DFT results

crystal; case; method; remark; average bond length around S [Å]; magnitude of the S off-centring from the lattice site [Å]; average first-shell distance around the replaced atom in the undoped lattice [Å]
AlAs:S (F-43m, [S] = 1.4×10²¹ cm⁻³, 6.25% of the As sublattice); ordered array of charge-neutral dopants, undoped r2SCAN cell parameters, dopant point group -43m; r2SCAN meta-GGA; not checked against measurements; 2.471; 0.00; 2.459
2H polytype of WSe2 (P63/mmc) with sulfur replacing 6.25% of the selenium (2.0×10²¹ dopant atoms per cm³); layered bulk, q = 0 dopants in a periodic supercell, cell fixed at the host r2SCAN+rVV10 lattice, dopant site 3m; r2SCAN+rVV10; not checked against measurements; 2.415; 0.15; 2.533